Simulation summary

A Cu_{Ni} center in Pt5NiP [P4/mmm, #123] (substituted fraction x = 1/4) was studied in DFT-PBEsol, where its lattice parameter a equals 3.853 Å, its lattice parameter c equals 6.851 Å and its average distance from the dopant site to its 12 nearest neighbors equals 2.757 Å. A S_{Cl} center in LiAg3Cl4 [I-42m, #121] (25% S doping) was studied in DFT-PBEsol, where its lattice parameter a equals 5.578 Å, its lattice parameter c equals 11.41 Å, its average distance from the dopant site to its 4 nearest neighbors equals 2.364 Å and its lattice volume change on a per-atom basis equals -7.813 %.